1. W3AlMo2N6 (space group Cm), neutral N vacancy (next to 1 Al, 1 Mo and 4 W), 36-atom cell: PBE average outward relaxation of the first-neighbor shell around the defect -0.016 angstrom, displacement d_max of the most displaced host atom 0.052 angstrom
2. BiSbTe3 (space group P1), neutral Te vacancy (site 9 of 9), 30-atom cell: PBE+D3(BJ) average outward relaxation of the first-neighbor shell around the defect -0.180 angstrom, displacement d_max of the most displaced host atom 0.392 angstrom
3. Zr4CN3 (space group Pmmm, No. 47), V_C[0] center, 32-atom cell: PBE average outward relaxation of the first-neighbor shell around the defect 0.094 angstrom, displacement d_max of the most displaced host atom 0.104 angstrom
4. HfZrTi2N4 (hafnium zirconium titanium nitride) (space group Pmmm, No. 47), V_N[0] center (next to 2 Hf and 4 Ti), 32-atom cell: PBEsol average outward relaxation of the first-neighbor shell around the defect 0.110 angstrom, displacement d_max of the most displaced host atom 0.130 angstrom
5. CdCr2Se4 spinel, Cd_Cr[0] center, 28-atom cell: PBEsol average outward relaxation of the first-neighbor shell around the defect 0.203 angstrom, displacement d_max of the most displaced host atom 0.264 angstrom
6. zincblende CdSe, V_Cd[0] center, 32-atom cell: PBE average outward relaxation of the first-neighbor shell around the defect -0.163 angstrom, displacement d_max of the most displaced host atom 0.163 angstrom
7. Ga5BAs6 (space group Pmm2, No. 25), V_Ga[0] center (site 1 of 3), 24-atom cell: PBEsol average outward relaxation of the first-neighbor shell around the defect -0.289 angstrom, displacement d_max of the most displaced host atom 0.537 angstrom
8. Ti2CN (space group P4/mmm, No. 123), V_Ti[0] center (next to 4 C and 2 N), 32-atom cell: PBEsol average outward relaxation of the first-neighbor shell around the defect 0.049 angstrom, displacement d_max of the most displaced host atom 0.073 angstrom
9. In2Ga5As7 (indium gallium arsenide) (space group P1, No. 1), V_In[0] center (site 2 of 2), 28-atom cell: PBE average outward relaxation of the first-neighbor shell around the defect -0.335 angstrom, displacement d_max of the most displaced host atom 0.401 angstrom
10. Re2Al (space group I4/mmm), neutral Al vacancy, 27-atom cell: PBEsol average outward relaxation of the first-neighbor shell around the defect -0.013 angstrom, displacement d_max of the most displaced host atom 0.068 angstrom
11. Hf4SnGeSi2O16 (space group P-4m2), neutral Si-on-Hf antisite (site 3 of 3), 24-atom cell: PBEsol average outward relaxation of the first-neighbor shell around the defect -0.032 angstrom, displacement d_max of the most displaced host atom 0.262 angstrom
12. B2NP (space group R3m), neutral B-on-N antisite, 28-atom cell: PBEsol average outward relaxation of the first-neighbor shell around the defect 0.059 angstrom, displacement d_max of the most displaced host atom 0.077 angstrom
13. TiNbB4 (titanium niobium boride) (space group P-3m1, No. 164), V_Nb[0] center, 54-atom cell: r²SCAN average outward relaxation of the first-neighbor shell around the defect -0.048 angstrom, displacement d_max of the most displaced host atom 0.052 angstrom
14. ScNbInC (space group P63mc), neutral Nb vacancy, 32-atom cell: PBE average outward relaxation of the first-neighbor shell around the defect 0.103 angstrom, displacement d_max of the most displaced host atom 0.121 angstrom
15. Si2CGe (space group P3m1), neutral Ge vacancy (site 1 of 2), 32-atom cell: PBE average outward relaxation of the first-neighbor shell around the defect -0.555 angstrom, displacement d_max of the most displaced host atom 1.803 angstrom
16. Ga2PAs (space group C2, No. 5), V_As[0] center (site 3 of 3), 36-atom cell: PBE average outward relaxation of the first-neighbor shell around the defect -0.179 angstrom, displacement d_max of the most displaced host atom 0.193 angstrom